Simulation summary

Q: What does r2SCAN+U give for MnSc2CrO6 (space group P2_1/c) (calculated at 300 K)?
A: The lattice thermal conductivity is 7.6 W/m-K, the isotopically pure κph is 7.6 W/m-K, the lattice contribution to the thermal conductivity with 100 nm grains is 5.2 W/m-K, the phononic thermal diffusivity is 2.5 mm²/s, the isochoric heat capacity per unit volume is 3.00 MJ/(m³ K) and the Cv-weighted anharmonic phonon linewidth as % of frequency is 1.8.